Simulation summary

## F3 H2 N1 Zn2 (#31)
HSE06 results
net magnetic moment: 0.0 μB per atom

## As2 Cd1 Li4 Mg1 Te1 (#156)
r2SCAN+rVV10 results
net magnetic moment: 0.0 μB per atom

## Li1 S2 Y1 (#12)
r2SCAN+rVV10 results
net magnetic moment: 0.0 μB per atom

## B1 Te1 (#12)
r2SCAN results
net magnetic moment: 0.0 μB per atom

## Fe5Co6Al (Immm)
r2SCAN results
net magnetic moment: 2.1 μB per atom

## Ac2 Cs1 Sb2 Te2 Y1 (#166)
r2SCAN+rVV10 results
net magnetic moment: 0.0 μB per atom

## Li1 Na1 O4 W1 (#91)
r2SCAN results
net magnetic moment: 0.0 μB per atom

## Cr7 Ir1 O32 Ta8 (#2)
r2SCAN+U results
remark: the magnetic order is undecided
net magnetic moment: 0.1 μB per atom